r²SCAN+rVV10 run on otherwise bare AlN(10-10), reaction GaCl3(g) + NH2* → NH(GaCl2)* + HCl(g) (exchange with a surface group; the two bonds swap partners) at a surface Al atom, next to an H-covered N atom, in-plane cell area 1.23 nm² (remark: the reference surface relaxed to a lower form; the saddle covers only part of the step; the surface rearranged as it relaxed) finished: Bader atomic charge Q(N) of the reacting atom in the transition-state structure = -1.72 e, Bader atomic charge Q(H) of the reacting atom in the transition-state structure = 0.40 e, Bader atomic charge Q(Ga) of the reacting atom in the transition-state structure = 1.65 e, Bader atomic charge Q(Cl) of the reacting atom in the transition-state structure = -0.54 e
r²SCAN+rVV10 run on InN(0001)-(2×2):H with N adatoms, reaction AlCl3(g) + H* → AlCl2* + HCl(g) (exchange with a surface group; the molecule's Cl atom bonds to the surface group's H atom, and the rest of the molecule stays on the surface) at a surface N adatom, surface supercell of 1.30 nm² (remark: the saddle may be that of another motion) finished: Bader atomic charge Q(N) of the reacting atom in the transition-state structure = -1.85 e, Bader atomic charge Q(H) of the reacting atom in the transition-state structure = 0.34 e, Bader atomic charge Q(Al) of the reacting atom in the transition-state structure = 2.45 e, Bader atomic charge Q(Cl) of the reacting atom in the transition-state structure = -0.35 e